Computed values

formula  system  functional  remark  initial-state term of ΔE_B(Hf 4f) relative to the mean E_B inside defect-free monoclinic HfO2 [eV]  final-state term of ΔE_B(Hf 4f) relative to the mean E_B inside defect-free monoclinic HfO2 [eV]
(001)-oriented monoclinic HfO2 on amorphous SiO2  Hf atom (bonded to 6 O at 2.06 to 2.33 Å and 1 Si at 2.86 Å; 2.0 Å from the defect's centre; 0.9 Å into the monoclinic HfO2 from the interface) at an O vacancy (charge -1; spin moment 1 μB; 0.6 Å into the amorphous SiO2 from the interface) in a stack  PBEsol ΔSCF on HSE06 geometries  atoms' shifts narrowly missed their lab check; one small model of the interface; the frozen core made Hf's shifts 21% too large in test molecules  -0.55  -0.45